| crystal | symmetry | system | measured | functional | remark | result |
|---|---|---|---|---|---|---|
| Nb2CO2Se | P21 | (100) surface, 10.9 Å film | - | PBEsol | - | E_vac − E_VBM 6.5 eV |
| MgSb₂(010) | P2₁/m | film 6.0 angstroms in thickness | - | optB88-vdW | doubtful: it includes the strain energy of another functional's geometry | surface energy σ 0.5 J m⁻² |
| orthorhombic ZnSiN₂ | Pna2₁ | - | - | PET-OMat-S (machine-learned potential) | - | enthalpy of formation -0.8 eV/atom |
| Ga3Al3P2N4 | Cm | - | - | HSE06@PBE | - | calculated largest E_g near the Fermi energy 3.370 eV; calculated energy of the lowest unoccupied state relative to the highest occupied state 3.370 eV |
| Ga5AlP3As3 | Pm | - | - | PBEsol | - | B_0 77 GPa |
| Ru(112̄0) | - | film 6.8 angstroms in thickness | - | PBE | - | DOS within ~0.2 eV of E_F 1.478 states/eV per atom |
| HfSnO₄ | P2₁/m | - | - | LDA | - | average bond length from Sn to its 7 closest atoms 2.137 Å |
| GaTeCl | - | Sn_{Ga} in a sheet, 1 in every 12 substituted | - | AM05 | - | E_vac − E_VBM 5.3 eV |
| BaSiO3 | P212121 | - | formation enthalpy = -1623.6 kJ/mol (298 K) | r2SCAN | doubtful: it includes the strain energy of another functional's geometry | enthalpy of formation -3.3 eV/atom |
| NbMoTe4 | P-6m2 | - | - | vdW-DF-cx | - | DOS within ~0.4 eV of E_F 0.473 states/eV per atom |
| GaB2As3 | Imm2 | - | - | LDA | - | calculated largest E_g near the Fermi energy 0.678 eV; calculated energy of the lowest unoccupied state relative to the highest occupied state 0.678 eV |
| Zr2CAl MAX phase | P63/mmc | (10-10) surface, 11.4 Å film | - | PBE | doubtful: it includes the strain energy of another functional's geometry | surface energy σ 2.3 J m⁻² |